tetragonal CoRu2Al3 (P4/mmm, tetragonal) was studied in r2SCAN, where its cobalt 3d occupation number per atom equals 8.0, its centre of gravity of the occupied Co 3d states with respect to the Fermi energy equals -1.63 eV, its ruthenium 4d occupation number per atom equals 7.6, its centre of gravity of the occupied Ru 4d states with respect to the Fermi energy equals -2.16 eV, its aluminum 3p occupation number per atom equals 2.1 and its centre of gravity of the occupied Al 3p states with respect to the Fermi energy equals -3.82 eV.
Within r2SCAN, rhombohedral Sc4Mg3Al (R-3m, rhombohedral) is found to have an average Sc Bader charge of 1.07 e, an average Mg Bader charge of -0.37 e and an average Al Bader charge of -3.19 e.
Within r2SCAN, monoclinic Co2Ni2Rh (C2/m, monoclinic) is found to have a CIE 1976 lightness of 85, an a* (CIELAB colour) of 1, a yellowness (b*) of 0.00 and a C*ab of 1.
Within r2SCAN+rVV10 shifted to the HSE06 gap, trigonal PbInPuCl6 (P-31c, trigonal) is found to have a RI (long-wavelength limit) of 1.83, a high-frequency dielectric constant of 3.34, a refractive index at 589 nm of 1.87, a double refraction at long wavelengths of 0.053, a refractive-index anisotropy at 589 nm of 0.056 and an Abbe value of 29.
Within r2SCAN shifted to the HSE06 gap+SOC, BiSbI6 (C2) is found to have a n(589 nm) nearly ⊥ ab of 3.32, a refractive index at 589 nm in a direction 5° from the a axis of 3.75 and a refractive index at 589 nm for light polarized along b of 3.75.
Within r2SCAN+rVV10 shifted to the HSE06 gap, tetragonal Rb2AgAuCl6 (I4/mmm, tetragonal) is found to have an optical absorption edge at 10 μm⁻¹ (direct transitions only) of 1.06 eV and an ideal PCE at 0.5 μm absorber thickness (direct transitions only) of 24.8 %.
Within r2SCAN+U, tetragonal NiPtSnO6 (P4_2nm, tetragonal) is found to have a density of states at the Fermi level with spin-orbit coupling of 0.18 per eV per atom.
tetragonal Cu2GeF6 (P4_2/mnm, tetragonal) was studied in r2SCAN, where its Cu-3d N(EF) per eV per Cu atom equals 0.29, its Ge-4s N(EF) per eV per Ge atom equals 0.001, its Ge-4p N(EF) per eV per Ge atom equals 0.001 and its F-2p N(EF) per eV per F atom equals 0.006.
Within r2SCAN, orthorhombic YbRu2Al10 (Cmcm, orthorhombic) is found to have an unscreened free-electron (Drude) plasma energy of 2.28 eV, a lowest bare plasma energy over all polarisations of 2.00 eV, a lowest plasmon energy ħω_pl of 17.31 eV, an αs (opaque sample) of 44 %, a daylight transmittance of a 10 nm film of 14 % and a hyperbolic spectral bandwidth Δ(ħω) of 0.00 eV.
Within r2SCAN+rVV10, orthorhombic Ca8P5 (Amm2, orthorhombic) is found to have a plasma frequency of 0.93 eV, an RMS Fermi velocity of 1.67 ×10⁵ m/s, a product of resistivity and mean free path of 101 ×10⁻¹⁶ Ω m², a minimum plasma frequency of 0.44 eV, a plasma frequency along the direction where it is highest of 1.28 eV and a ρλ product along the best axis of 54.9 ×10⁻¹⁶ Ω m².
Within r2SCAN, monoclinic Sr2PtSn3 (Cm, monoclinic) is found to have a calculated band gap Eg of 0.0 eV.
Within r2SCAN, tetragonal LaY2In (P4/mmm, tetragonal) is found to have a lanthanum 5d occupation number per atom of 2.5, a centre of gravity of the occupied La 5d states with respect to the Fermi energy of -0.97 eV, a lanthanum 4f occupation number per atom of 0.1, a centre of gravity of the occupied La 4f states with respect to the Fermi energy of -0.64 eV, an yttrium 4d occupation number per atom of 1.9 and a centre of gravity of the occupied Y 4d states with respect to the Fermi energy of -1.28 eV.